{"compound": "low-density amorphous structure of InGaZnO4 at 5.53 grams per cubic centimetre", "system": "O atom (bonded to 2 In, 1 Ga and 1 Zn; 3.95 Å from the defect) at an O vacancy (charge 0; the missing O was bonded to 1 In, 1 Ga and 2 Zn; nearest metals In at 1.9 Å, Zn at 2.0 Å, Zn at 2.2 Å, Ga at 2.3 Å and Zn at 3.6 Å)", "method": "LAK on r²SCAN geometries", "remark": "such values missed their lab check; a learned potential made the glass", "¹⁷O quadrupole coupling constant (C_Q) [MHz]": 3.29}
{"compound": "a-InGaZnO (In:Ga:Zn = 10:1:1)", "system": "O atom (neighbours Ga at 1.93 Å (which has 5 O), In at 2.16 Å (4 O), In at 2.17 Å (3 O), In at 2.36 Å (6 O); 2.34 Å from the defect) at an O vacancy holding one H (charge -1; as H on metal; the missing O was bonded to 3 In; nearest metals In at 2.1 Å, In at 2.2 Å, In at 2.3 Å, In at 2.6 Å and In at 3.6 Å)", "method": "LAK on r²SCAN geometries", "remark": "such values missed their lab check; a learned potential made the glass; it may ionize in a larger cell; metals trap two of the electrons, and in HSE06 such forms are almost never as stable as charge +1", "¹⁷O quadrupole coupling constant (C_Q) [MHz]": -0.58, "asymmetry parameter of the nuclear quadrupole interaction": 0.77}